When CeCs2Ge2O6 [R-3m] is calculated with r2SCAN+U, the number of electrons in occupied 4s states per Ge atom is 0.8, the centre of gravity of the occupied Ge 4s states with respect to the top of the valence band is -7.04 eV, the number of electrons in occupied 4p states per Ge atom is 1.4, the centre of gravity of the occupied Ge 4p states with respect to the top of the valence band is -3.86 eV, the number of electrons in occupied 2p states per O atom is 4.9 and the centre of gravity of the occupied O 2p states with respect to the top of the valence band is -2.31 eV.
When NiRuGaAl [Pmmm] is calculated with DFT (r2SCAN), the number of electrons in occupied 4p states per Ga atom is 2.2, the Ga 4p-band center vs. EF (occupied states) is -4.70 eV, the number of electrons in occupied 3p states per Al atom is 2.1 and the Al 3p-band center vs. EF (occupied states) is -4.75 eV.
When As2SZr6 [C2/m] is calculated with DFT (r2SCAN), the number of electrons in occupied 3p states per S atom is 4.3 and the S 3p-band center vs. EF (occupied states) is -6.14 eV.
We ran r2SCAN+U on Br6CeCsIn2 [R3] and found that its number of electrons in occupied 5p states per Cs atom is 6.0, its centre of gravity of the occupied Cs 5p states with respect to the top of the valence band is -7.89 eV, its number of electrons in occupied 5d states per Ce atom is 1.6, its number of electrons in occupied 4f states per Ce atom is 1.2, its centre of gravity of the occupied Ce 4f states with respect to the top of the valence band is -0.17 eV and its number of electrons in occupied 5s states per In atom is 1.9.
When C10H9N3O2S2 [P-1] is calculated with r2SCAN+rVV10, the number of electrons in occupied 2p states per C atom is 2.6, the centre of gravity of the occupied C 2p states with respect to the top of the valence band is -5.72 eV, the number of electrons in occupied 1s states per H atom is 0.6, the centre of gravity of the occupied H 1s states with respect to the top of the valence band is -6.44 eV, the number of electrons in occupied 2p states per O atom is 4.4 and the centre of gravity of the occupied O 2p states with respect to the top of the valence band is -5.11 eV.
When Au3RbSe2 [P-3m1] is calculated with r2SCAN+rVV10, the number of electrons in occupied 4p states per Rb atom is 6.0, the centre of gravity of the occupied Rb 4p states with respect to the top of the valence band is -11.40 eV, the number of electrons in occupied 5d states per Au atom is 9.6, the centre of gravity of the occupied Au 5d states with respect to the top of the valence band is -3.64 eV, the number of electrons in occupied 4p states per Se atom is 4.6 and the centre of gravity of the occupied Se 4p states with respect to the top of the valence band is -3.38 eV.
We ran r2SCAN+rVV10 on MgIn2Te4 [I-4] and found that its number of electrons in occupied 5s states per In atom is 1.1, its centre of gravity of the occupied In 5s states with respect to the top of the valence band is -5.74 eV, its number of electrons in occupied 5p states per In atom is 1.8, its number of electrons in occupied 5s states per Te atom is 1.8, its centre of gravity of the occupied Te 5s states with respect to the top of the valence band is -10.51 eV and its number of electrons in occupied 5p states per Te atom is 4.6.
When 2H-tungsten disulfide is calculated with r2SCAN+rVV10, the number of electrons in occupied 5d states per W atom is 4.9, the centre of gravity of the occupied W 5d states with respect to the top of the valence band is -3.99 eV, the number of electrons in occupied 3p states per S atom is 4.3 and the centre of gravity of the occupied S 3p states with respect to the top of the valence band is -4.24 eV.
When C2H14F4N2O2V [P-1] is calculated with r2SCAN+U+rVV10, the number of electrons in occupied 2p states per N atom is 3.7, the centre of gravity of the occupied N 2p states with respect to the top of the valence band is -8.19 eV, the number of electrons in occupied 1s states per H atom is 0.5, the centre of gravity of the occupied H 1s states with respect to the top of the valence band is -6.92 eV, the number of electrons in occupied 3d states per V atom is 2.9 and the centre of gravity of the occupied V 3d states with respect to the top of the valence band is -3.21 eV.
We ran DFT (r2SCAN) on C3Sc2W2 [C2/m] and found that its number of electrons in occupied 3d states per Sc atom is 1.8, its Sc 3d-band center vs. EF (occupied states) is -2.84 eV, its number of electrons in occupied 5d states per W atom is 4.8, its W 5d-band center vs. EF (occupied states) is -3.77 eV, its number of electrons in occupied 2p states per C atom is 3.3 and its C 2p-band center vs. EF (occupied states) is -4.18 eV.
When Li2CrV(P2O7)2 [P1] is calculated with r2SCAN+U, the number of electrons in occupied 3d states per Cr atom is 4.0, the centre of gravity of the occupied Cr 3d states with respect to the top of the valence band is -3.00 eV, the number of electrons in occupied 3d states per V atom is 3.0, the centre of gravity of the occupied V 3d states with respect to the top of the valence band is -2.16 eV, the number of electrons in occupied 3p states per P atom is 1.1 and the centre of gravity of the occupied P 3p states with respect to the top of the valence band is -6.86 eV.
When Mg3Sr3Zn8 [Immm] is calculated with DFT (r2SCAN), the number of electrons in occupied 3d states per Zn atom is 10 and the Zn 3d-band center vs. EF (occupied states) is -7.35 eV.
When AuHf2 [I4/mmm] is calculated with DFT (r2SCAN), the number of electrons in occupied 5d states per Hf atom is 3.1, the Hf 5d-band center vs. EF (occupied states) is -1.93 eV, the number of electrons in occupied 5d states per Au atom is 9.5 and the Au 5d-band center vs. EF (occupied states) is -5.36 eV.
When Bi3InSe8Sn2 [C2/m] is calculated with r2SCAN+rVV10, the number of electrons in occupied 5s states per Sn atom is 1.9, the centre of gravity of the occupied Sn 5s states with respect to the top of the valence band is -5.44 eV, the number of electrons in occupied 5p states per Sn atom is 1.8, the number of electrons in occupied 4p states per Se atom is 4.5 and the centre of gravity of the occupied Se 4p states with respect to the top of the valence band is -2.58 eV.
We ran r2SCAN+U on K17Fe5O16 [Cm] and found that its number of electrons in occupied 3p states per K atom is 5.9, its centre of gravity of the occupied K 3p states with respect to the top of the valence band is -13.41 eV, its number of electrons in occupied 3d states per Fe atom is 5.8, its centre of gravity of the occupied Fe 3d states with respect to the top of the valence band is -4.82 eV, its number of electrons in occupied 2p states per O atom is 5.3 and its centre of gravity of the occupied O 2p states with respect to the top of the valence band is -1.80 eV.
We ran DFT (r2SCAN) on AlLa4Ni [P21/m] and found that its number of electrons in occupied 3p states per Al atom is 2.1 and its Al 3p-band center vs. EF (occupied states) is -1.24 eV.
When Rb2CuCr4O14·2H2O [P-1] is calculated with r2SCAN+U, the number of electrons in occupied 2p states per O atom is 4.7, the centre of gravity of the occupied O 2p states with respect to the top of the valence band is -2.24 eV, the number of electrons in occupied 1s states per H atom is 0.3 and the centre of gravity of the occupied H 1s states with respect to the top of the valence band is -6.82 eV.
When Co2Ga2Hf4In3 [P2/m] is calculated with DFT (r2SCAN), the number of electrons in occupied 5p states per In atom is 2.2, the In 5p-band center vs. EF (occupied states) is -3.22 eV, the number of electrons in occupied 4s states per Ga atom is 1.1, the Ga 4s-band center vs. EF (occupied states) is -6.79 eV, the number of electrons in occupied 4p states per Ga atom is 2.3 and the Ga 4p-band center vs. EF (occupied states) is -3.03 eV.
When C3Cr2Ti4Zn3 [C2/c] is calculated with DFT (r2SCAN), the number of electrons in occupied 3d states per Ti atom is 2.9, the Ti 3d-band center vs. EF (occupied states) is -2.32 eV, the number of electrons in occupied 3d states per Cr atom is 5.1, the Cr 3d-band center vs. EF (occupied states) is -2.30 eV, the number of electrons in occupied 3d states per Zn atom is 9.9 and the Zn 3d-band center vs. EF (occupied states) is -7.01 eV.
We ran r2SCAN+rVV10 on Ag2Te4ThTl2 [C2/m] and found that its number of electrons in occupied 5f states per Th atom is 0.6, its centre of gravity of the occupied Th 5f states with respect to the top of the valence band is -1.23 eV, its number of electrons in occupied 5s states per Te atom is 1.7, its centre of gravity of the occupied Te 5s states with respect to the top of the valence band is -10.76 eV, its number of electrons in occupied 5p states per Te atom is 4.5 and its centre of gravity of the occupied Te 5p states with respect to the top of the valence band is -2.17 eV.
We ran DFT (r2SCAN) on GeLa2N5Nb [Cmc21] and found that its number of electrons in occupied 5d states per La atom is 1.3, its centre of gravity of the occupied La 5d states with respect to the top of the valence band is -2.40 eV, its number of electrons in occupied 4f states per La atom is 0.2, its centre of gravity of the occupied La 4f states with respect to the top of the valence band is -1.53 eV, its number of electrons in occupied 4s states per Ge atom is 0.9 and its centre of gravity of the occupied Ge 4s states with respect to the top of the valence band is -9.40 eV.
When YCr3(BO3)4 (yttrium chromium borate) [R32] is calculated with r2SCAN+U, the number of electrons in occupied 4d states per Y atom is 1.0, the centre of gravity of the occupied Y 4d states with respect to the top of the valence band is -4.07 eV, the number of electrons in occupied 3d states per Cr atom is 4.0, the centre of gravity of the occupied Cr 3d states with respect to the top of the valence band is -2.25 eV, the number of electrons in occupied 2p states per B atom is 1.0 and the centre of gravity of the occupied B 2p states with respect to the top of the valence band is -5.60 eV.
When AlNSc2Y [P4/mmm] is calculated with DFT (r2SCAN), the number of electrons in occupied 4d states per Y atom is 2.1, the Y 4d-band center vs. EF (occupied states) is -2.49 eV, the number of electrons in occupied 3d states per Sc atom is 1.7, the Sc 3d-band center vs. EF (occupied states) is -2.19 eV, the number of electrons in occupied 3p states per Al atom is 2.7 and the Al 3p-band center vs. EF (occupied states) is -1.86 eV.
We ran DFT (r2SCAN) on Cs2F6LuNa [Fm-3m] and found that its number of electrons in occupied 2p states per F atom is 5.7 and its centre of gravity of the occupied F 2p states with respect to the top of the valence band is -1.73 eV.